Computed values

crystal	method	remark	bond dissociation energy at 0 K [eV]
gas-phase RuO3F fragmenting into RuO3 and atomic fluorine	B2GP-PLYP-D3(BJ)//ωB97X-D3(BJ)	not checked against measurements	2.40